According to r²SCAN, Ag3Bi4S8 (C2/m) has a plasma energy of 2.19 eV, a r.m.s. Fermi speed of 3.77 ×10⁵ m/s, a ρλ of 40.2 ×10⁻¹⁶ Ω m², a lowest plasma frequency ωp of 1.91 eV, a highest plasma frequency ωp in any direction of 2.40 eV and a ρλ product along the best axis of 35.0 ×10⁻¹⁶ Ω m². According to r²SCAN, Hf2Fe2Al (Immm) has a plasma energy of 2.09 eV, a r.m.s. Fermi speed of 2.34 ×10⁵ m/s, a ρλ of 28.8 ×10⁻¹⁶ Ω m², a lowest plasma frequency ωp of 1.76 eV, a highest plasma frequency ωp in any direction of 2.32 eV and a ρλ product along the best axis of 24.5 ×10⁻¹⁶ Ω m². At the r²SCAN level, HfV2Ru5B2 (P4/mbm) shows a plasma energy of 2.36 eV, a r.m.s. Fermi speed of 3.28 ×10⁵ m/s, a ρλ of 30.7 ×10⁻¹⁶ Ω m², a lowest plasma frequency ωp of 1.37 eV, a highest plasma frequency ωp in any direction of 3.59 eV and a ρλ product along the best axis of 13.4 ×10⁻¹⁶ Ω m². According to r²SCAN, Zr6MnSb2 (P-62m) has a plasma energy of 2.03 eV, a r.m.s. Fermi speed of 2.51 ×10⁵ m/s, a ρλ of 32.3 ×10⁻¹⁶ Ω m², a lowest plasma frequency ωp of 1.18 eV, a highest plasma frequency ωp in any direction of 3.10 eV and a ρλ product along the best axis of 14.0 ×10⁻¹⁶ Ω m². At the r²SCAN level, CaMg2Zn10 (Fmmm) shows a plasma energy of 5.77 eV, a r.m.s. Fermi speed of 8.35 ×10⁵ m/s, a ρλ of 13.2 ×10⁻¹⁶ Ω m², a lowest plasma frequency ωp of 5.23 eV, a highest plasma frequency ωp in any direction of 6.42 eV and a ρλ product along the best axis of 11.9 ×10⁻¹⁶ Ω m². At the r²SCAN level, HfTi2Fe3 (P4/mmm) shows a plasma energy of 2.92 eV, a r.m.s. Fermi speed of 4.55 ×10⁵ m/s, a ρλ of 28.3 ×10⁻¹⁶ Ω m², a lowest plasma frequency ωp of 2.35 eV, a highest plasma frequency ωp in any direction of 3.16 eV and a ρλ product along the best axis of 24.4 ×10⁻¹⁶ Ω m². At the r²SCAN level, BaSrCa2Ni (P4/mmm) shows a plasma energy of 2.91 eV, a r.m.s. Fermi speed of 4.34 ×10⁵ m/s and a ρλ of 26.5 ×10⁻¹⁶ Ω m². According to r²SCAN, Y6SiSe5 (C2/m) has a plasma energy of 4.09 eV, a r.m.s. Fermi speed of 6.32 ×10⁵ m/s, a ρλ of 19.5 ×10⁻¹⁶ Ω m², a lowest plasma frequency ωp of 3.85 eV, a highest plasma frequency ωp in any direction of 4.27 eV and a ρλ product along the best axis of 18.2 ×10⁻¹⁶ Ω m². According to r²SCAN, TaMn2Fe5 (I4/mmm) has a plasma energy of 3.12 eV, a r.m.s. Fermi speed of 2.74 ×10⁵ m/s, a ρλ of 15.6 ×10⁻¹⁶ Ω m², a lowest plasma frequency ωp of 1.62 eV, a highest plasma frequency ωp in any direction of 3.64 eV and a ρλ product along the best axis of 11.8 ×10⁻¹⁶ Ω m². According to r²SCAN, GdPdHg (P-62m) has a plasma energy of 3.58 eV, a r.m.s. Fermi speed of 4.14 ×10⁵ m/s, a ρλ of 17.2 ×10⁻¹⁶ Ω m², a lowest plasma frequency ωp of 3.36 eV, a highest plasma frequency ωp in any direction of 3.98 eV and a ρλ product along the best axis of 14.1 ×10⁻¹⁶ Ω m². According to r²SCAN, Ti5BBi3 (P63/mcm) has a plasma energy of 1.80 eV, a r.m.s. Fermi speed of 2.56 ×10⁵ m/s, a ρλ of 40.2 ×10⁻¹⁶ Ω m², a lowest plasma frequency ωp of 1.69 eV, a highest plasma frequency ωp in any direction of 2.00 eV and a ρλ product along the best axis of 32.2 ×10⁻¹⁶ Ω m². According to r²SCAN, V12Ge3Sb (Pmmm) has a plasma energy of 2.66 eV, a r.m.s. Fermi speed of 1.74 ×10⁵ m/s, a ρλ of 13.7 ×10⁻¹⁶ Ω m², a lowest plasma frequency ωp of 2.59 eV, a highest plasma frequency ωp in any direction of 2.72 eV and a ρλ product along the best axis of 13.1 ×10⁻¹⁶ Ω m².